r²SCAN gives the (101) surface of SrRh2Sb2 (P4/nmm) a surface energy per unit area of 0.87 J m⁻².
r²SCAN+rVV10 gives the (11-20) surface of gamma-GaSe (R3m) a surface energy per unit area of 0.84 J m⁻².
r²SCAN predicts that the Nb2LaSrO3N3 (100) surface (Pmc21, orthorhombic) has a surface energy per unit area of 1.15 J m⁻².
r²SCAN predicts that the GeSiB2As4O13 (100) surface (P21, monoclinic) (remark: may be polar) has a surface energy per unit area of 0.59 J m⁻².
r²SCAN gives the Cu3Ni5Mn2Gd2 (112) surface (Cmcm, orthorhombic) a surface energy per unit area of 1.83 J m⁻².
r²SCAN+rVV10 gives the AlLiGe6 (310) surface (P-1, triclinic) a surface energy per unit area of 1.15 J m⁻².
r²SCAN+rVV10 predicts that the GeSb3O6 (001) surface (P21, monoclinic) has a surface energy per unit area of 0.48 J m⁻².
GGA-PBEsol gives the Ga3V11TiSi (13-1) surface (Cm, monoclinic) a surface energy per unit area of 2.52 J m⁻².
r²SCAN predicts that the SnZr3O8 (112) surface (I-42m, tetragonal) has a surface energy per unit area of 1.34 J m⁻².
r²SCAN+U gives the Pb2AgIO6 (100) surface (Pa-3, cubic) (remark: perhaps lowered by a distortion) a surface energy per unit area of 0.49 J m⁻².
r²SCAN predicts that the CsCl-type AgMg (110) surface has a surface energy per unit area of 0.95 J m⁻².
GGA-PBEsol gives the Mg3SiN (221) surface (Pm-3m, cubic) a surface energy per unit area of 1.06 J m⁻².
r²SCAN predicts that the (010) surface of Zn3Si2O7 (C2221) has a surface energy per unit area of 0.94 J m⁻².
r²SCAN predicts that the Hg3Ag (10-11) surface (P-6m2, hexagonal) has a surface energy per unit area of 0.24 J m⁻².
r²SCAN+U predicts that the (41-50) surface of CsFeF6 (R-3) (remark: perhaps lowered by a distortion) has a surface energy per unit area of 0.11 J m⁻².
r²SCAN gives the lead lutetium tantalate (02-21) surface (R3, rhombohedral) (remark: perhaps lowered by a distortion) a surface energy per unit area of 0.97 J m⁻².
r²SCAN predicts that the WV3 (210) surface (Pm-3n, cubic) has a surface energy per unit area of 2.81 J m⁻².
r²SCAN gives the Cu2SbTeSe2 (121) surface (Imm2, orthorhombic) a surface energy per unit area of 0.15 J m⁻².
r²SCAN gives the ordered LiIn0.5Al0.5 (112) surface (Pmma, orthorhombic) a surface energy per unit area of 0.67 J m⁻².
r²SCAN+rVV10 gives the (100) surface of RuTeSe (P213) a surface energy per unit area of 1.21 J m⁻².
r²SCAN predicts that the CuSrB3As (116) surface (I4/mmm, tetragonal) has a surface energy per unit area of 1.23 J m⁻².
r²SCAN predicts that the (221) surface of LaPd (Pm-3m) has a surface energy per unit area of 0.88 J m⁻².
r²SCAN gives the Hf6Ga12ScLa6Ca6SbO48 (10-11) surface (R-3, rhombohedral) (remark: perhaps lowered by a distortion) a surface energy per unit area of 1.38 J m⁻².
r²SCAN gives the chalcopyrite Ga0.5Al0.5P (103) surface a surface energy per unit area of 1.25 J m⁻².